DFT results

a (100)-oriented Cu1 Pd2 Zr1 surface in Pmmn (9.1 Å thick film) was studied in LDA, where its work function equals 4.70 eV.
Within GGA-PBEsol, a neutral Mn antisite on the Y site in Y2CrMnO6 in P2_1/c (simulation box of 40 atoms) (remark: not the ground state) is found to have a net spin magnetic moment per cell of 32 μ_B and a largest local spin magnetic moment μ_spin of 4.148 μ_B.
Within HSE, a (100)-oriented Ag3 Au2 In2 surface in C2/m (9.6 Å thick film) (remark: doubtful: it includes the strain energy of another functional's geometry) is found to have a surface energy γ of 0.76 J m-2.
Cr substituting for Mo (15-fold site) in Mo3NiB3 in Cmcm (1 in 18) was studied in SevenNet-l3i5 (machine-learned potential), where its ΔE_sub equals 0.55 eV.
A film with its surfaces parallel to the (110) planes of Ag8 Au1 (film thickness ~12 Å, {100}-oriented with respect to the parent cubic axes, Cu in place of the outermost Ag) was studied in GGA-PBEsol, where its work function equals 4.42 eV.
Bi_Ge (site 1 of 5) in C3 Ge5 Si5 Sn3 in Pm (1/10 substitution) was studied in r2SCAN+SOC, where its electronic DOS in a window of about ±0.4 eV centered on the Fermi energy equals 0.136 states/eV per atom.
a (100)-oriented Al1 Cu4 surface in I4/m (8.6 Å thick film) was studied in N12 (remark: doubtful: it includes the strain energy of another functional's geometry), where its surface energy γ equals 1.78 J m-2.
V_Pd^{×} (14-fold site) in B1 Pd6 Y2 in P4/mmm (relative to the pure elements, supercell of 36 atoms) was studied in optB88-vdW (remark: doubtful: it includes the strain energy of another functional's geometry), where its formation enthalpy equals 0.29 eV.
Sn_Bi in As1 Bi1 K4 Na2 in P-6m2 (1/4 substitution) was studied in PBEsol+SOC (remark: doubtful: the moment doesn't fit the electron count, so bands are partly filled on this k-mesh), where its net spin magnetic moment per cell equals 0.674 μ_B, its largest local spin magnetic moment μ_spin equals 0.178 μ_B and its magnitude of the largest atomic orbital magnetic moment equals 0.030 μ_B.
Within r2SCAN+SOC, a (100)-oriented Ag2 Au1 In1 surface in I4/mmm (8.2 Å thick film) (remark: doubtful: it includes the strain energy of another functional's geometry) is found to have a surface energy γ of 0.98 J m-2.
Within r²SCAN, Sc7WSi16 in P-1 (close pair) is found to have a minimum W–W separation of 3.633 angstrom.
Within GGA-PBEsol, v_As^{×} (site 6 of 7) in Al3 As7 Ga1 In3 in Imm2 (28 atoms/cell) is found to have a mean outward relaxation of the nearest neighbours around the defect of -0.190 angstrom and a largest displacement magnitude among host-lattice atoms of 0.790 angstrom.
a (11-20)-oriented ordered In0.5Al0.5Te surface in R3m (10.1 Å thick film) was studied in r²SCAN, where its mean nearest-neighbor separation equals 2.758 angstrom, its film thickness measured between the outermost atomic centers equals 9.066 angstrom and its shortest interatomic contact equals 2.615 angstrom.
a (10-10)-oriented Rh3 Sn1 surface in P63/mmc (14.5 Å thick film) was studied in r²SCAN, where its mean nearest-neighbor separation equals 2.697 angstrom, its film thickness measured between the outermost atomic centers equals 12.89 angstrom and its shortest interatomic contact equals 2.604 angstrom.
Within MACE-MPA-0 (machine-learned potential), a neutral Au vacancy in V2AuS4 in Imm2 (35-atom cell, from the pure elements) is found to have a formation enthalpy of -0.03 eV.
Ge2 Ir1 La1 Mg1 in I-4m2 was studied in GGA-PBEsol, where its electronic DOS in a window of about ±0.2 eV centered on the Fermi energy equals 0.471 states/eV per atom, its Voigt–Reuss–Hill shear modulus equals 59.53 GPa, its E_Hill equals 151.3 GPa, its elastic stiffness c11 equals 165.6 GPa, its elastic stiffness c12 equals 79.53 GPa and its elastic stiffness c13 equals 78.39 GPa.